First-principles data

- monoclinic VHfO<sub>4</sub> [C2/m]: r²SCAN+U computed band gap 1.43 eV